PBEsol run on tetragonal Ni4Pt5Ti (P4/mmm) (remark: doubtful) finished: magnetic moment per atom = 0.29 μ_B/atom
HSE06+D3 run on Bi2Se3S (Cm) finished: density ρ = 7.041 g/cm^3, mean nearest-neighbor separation = 2.542 Å, a = 16.54 Å, cell length b = 4.122 Å, cell length c = 12.00 Å, conventional unit cell angle β = 127.6 deg
PBEsol run on vacancy-ordered double perovskite rubidium hexachloroplatinate, (001) plane strained biaxially by -0.5% finished: static k value = 6.4
PBEsol+D3(BJ)-ATM run on cubic Br6GeSr (Fm-3m) finished: elastic modulus C11 = 60.01 GPa, elastic modulus C12 = 4.09 GPa, elastic modulus C44 = -0.08 GPa
vdW-DF-C09 run on orthorhombic perovskite barium titanate, sheared by +1.5% between the [010] and [100] axes finished: hole eff. mass (directional harmonic avg.) = 1.144 m_e, energy relative to the unstrained structure = 1.182 meV atom⁻¹, τ = 1.960 GPa
PBEsol+D3(BJ) run on monoclinic Ga2Li2S3Te (C2) finished: V/N = 21.2 Å^3/atom
LDA run on tetragonal Fe2Si2Zr (I4/mmm) finished: computed band-gap energy = 0.00 eV
r²SCAN+rVV10 run on trigonal S4Se2SnTa2 (P3m1) finished: DOS near EF (about ±0.2 eV) = 0.648 states/eV per atom
r2SCAN run on rhombohedral CuScSeTe (R3m), -1.5% axial strain in the [11-20] direction (remark: doubtful: the gap is so narrow that the bands may be crossed or inverted) finished: computed band-gap energy = 0.12 eV
OFR2 run on orthorhombic Fe3Ga3Mn2 (Pmmm) (remark: doubtful: it includes the strain energy of another functional's geometry) finished: formation enthalpy = -0.13 eV per atom
MACE-MPA-0 (machine-learned potential) run on MgHg2ZnTe4 (I-4) finished: min. optical phonon freq. at Γ (imag. as negative) = 28.62 1/cm
r2SCAN run on orthorhombic Ag7Cd (Fmmm), with the lattice vectors of Ag7In finished: DOS near EF (about ±0.2 eV) = 0.255 states/eV per atom, Voigt–Reuss–Hill shear modulus = 27.46 GPa, Hill-averaged Young's modulus = 75.02 GPa, VRH Poisson's ratio = 0.366, polycrystalline P-wave velocity = 3.584 km s⁻¹, transverse wave speed cT in a polycrystalline solid = 1.647 km s⁻¹
BEEF-vdW run on GaAlPAs (P3m1), -1.5% biaxial strain in the (0001) plane finished: computed smallest direct gap = 1.152 eV
HSE06 run on trigonal C4GeNb2Ti (P3m1) finished: V/N = 13.2 Å^3/atom
MACE-MPA-0 (machine-learned potential) run on rhombohedral MgNi4Sb2 (R-3m) (remark: doubtful: it relaxed to a cell whose proportions differ from the given one's by over 8%) finished: V/N = 15.9 Å^3/atom
MACE-MPA-0 (machine-learned potential) run on orthorhombic Bi3Ca8O2Sb (Amm2) finished: Voigt–Reuss–Hill shear modulus = 31.66 GPa, Hill-averaged Young's modulus = 76.57 GPa, VRH Poisson's ratio = 0.209, polycrystalline P-wave velocity = 4.230 km s⁻¹, transverse wave speed cT in a polycrystalline solid = 2.565 km s⁻¹, θD from elastic constants = 280.8 K
rSCAN run on orthorhombic NiRuW (Cmmm) finished: DOS near EF (about ±0.2 eV) = 1.014 states/eV per atom
r2SCAN run on B20 CrGe (P213), spins tetrahedral (remark: doubtful) finished: V/N = 14.5 Å^3/atom
HSE06 run on Sn2CdHgTe4 (P2/m) finished: computed band-gap energy = 0.00 eV
r2SCAN run on monoclinic IIn2LiTe3 (Cm) finished: formation enthalpy = -0.73 eV per atom
HSE06 run on Ga5AlN2Sb4 (P3m1) (remark: doubtful: it includes the strain energy of another functional's geometry) finished: formation enthalpy = 0.13 eV per atom
G0W0+BSE run on pyrite-type GeN2, +1% biaxial (001) strain at constant perpendicular cell length finished: Eb (lowest direct exciton) = 0.273 eV, refractive index at 589 nm including excitonic effects = 2.666
GW (G₀W₀@PBEsol) run on NaYO2 (R-3m) finished: computed smallest direct gap = 6.257 eV
MACE-MPA-0 (machine-learned potential) run on monoclinic FeGe2MgZr (C2/m) finished: min. optical phonon freq. at Γ (imag. as negative) = 74.71 1/cm